First-principles data

formula, functional, remark, n-type Schottky barrier [eV], p-type Schottky barrier [eV]
MgCu2(110) on SiGe(110), r2SCAN+rVV10 with HSE06 band edges, this method failed a lab check: a barrier's change between two metals on one substrate, 0.68, 0.33
AlN(000-1)–WC interface, r2SCAN with HSE06 band edges, this method failed its lab check, 2.76, 2.85
Pm-3m ScAl3(110) on F-43m SiGe(110), r2SCAN+rVV10 with HSE06 band edges, this method failed a lab check: a barrier's change between two metals on one substrate, 0.85, 0.16
Pd2Si(10-10) on GaS(0001), r2SCAN+rVV10 with HSE06 band edges, this method failed a lab check: a barrier's change between two metals on one substrate, 0.35, 1.93